DFT results

Task: estimate the r2SCAN meta-GGA result for Ba₂HgGeO₅ [#25].
Answer: unit cell dimension a 4.071 Å, cell parameter along the b axis 8.524 Å, cell parameter along the c axis 4.486 Å, volumetric mass density 6.698 g cm⁻³ and mean NN distance 2.122 Å

Q: What does EAM (force field) give for Ti (titanium) [#225]?
A: The polycrystalline shear modulus in the Voigt-Reuss-Hill approximation is 34.02 GPa, the E_VRH is 91.53 GPa, the single-crystal elastic constant C11 is 119.9 GPa, the single-crystal elastic constant C12 is 87.81 GPa, the single-crystal elastic constant C44 is 55.98 GPa and the VRH Poisson's ratio is 0.345.
Experiment gives Ti (P63/mmc) a shear modulus of 44.8 GPa (polycrystal, 298 K) and a Poisson's ratio of 0.34 (>99% pure). Experiment gives Ti (α (hcp), P63/mmc) a Young's modulus of 107 GPa (298 K).

Task: estimate the DFT-LDA result for Na₆O₂BrI [#123].
Answer: theoretical direct gap Eg,dir 1.784 eV

Task: estimate the DFT (PBE) result for Sn3GeO8 [Pmmm] (+0.75% shear strain between [001] and [010]).
Answer: harmonic mean of the directional hole effective masses 1.664 m0, strain-induced change in total energy 0.074 meV/atom and τ_shear 0.285 GPa